DFT results

compound  space group  system  theory  remark  result
SrIrGe2  R-3m  -  HSE06  -  formation energy from the elements -0.6 eV/atom
PdCu4Sb  F-43m, No. 216  -  HSE06  without LO-TO splitting  highest Γ-point phonon frequency 311 cm^-1
Zr3P4  R-3m, No. 166  -  PBEsol  -  lowest optical phonon frequency at Γ (imaginary shown as negative) 66.67 cm^-1
Nb3Cu  Cmmm  -  HSE06  doubtful: it includes the strain energy of another functional's geometry  formation energy from the elements 0.0 eV/atom
AgRhCuSi  F-43m, No. 216  at the lattice parameters of IrRhCuSi  HSE06  -  average DOS within approximately ±0.2 eV of the Fermi level 0.332 states/eV per atom; Fermi-surface average of vF 9.811 10⁵ m/s
Cd2Mg3ZnTe6  P1, No. 1  -  HSE06  -  V/N 33 A^3/atom
Rb2Mg2AsBi  P4mm  -  r2SCAN  -  lowest optical phonon frequency at Γ (imaginary shown as negative) 60.51 cm^-1
Li2BaTe2  I4/mmm, No. 139  -  PBEsol+D3  -  formation energy from the elements -1.4 eV/atom
Cs2HgSe  Fm-3m, No. 225  -  PET-MAD-S 1.6 (machine-learned potential)  -  V/N 40 A^3/atom
CsRbPb2Br6  Pmn21, No. 31  -  r2SCAN  -  formation energy from the elements -1.6 eV/atom
Mg2PbGeP4  I-4  -  HSE06  -  calculated energy band gap 1.6 eV
HfSnS3Se  Pm, No. 6  at the lattice parameters of TiSnS3Se  rVV10  -  lowest optical phonon frequency at Γ (imaginary shown as negative) 39.43 cm^-1